Calculated properties

orthorhombic WMoGeSi3(0 1 0) slab (No. 38), 4.6-Å-thick slab by PBE (remark: doubtful: it includes the strain energy of another functional's geometry) -> surface formation energy 2.02 J m⁻²